DFT results

compound & case & theory & remark & binding energy to a neighboring Ta vacancy (positive = attractive) [eV] \\
\hline
Ag-for-Ta substitution in amorphous Ta4N5 & arithmetic mean over sites & RPBE on r2SCAN geometries & not checked against measurements; a learned potential made the glass; some hops differ from the host atom's; only 2 sites gave a value; sites were chosen for an easy hop of the host's atom & -0.47 \\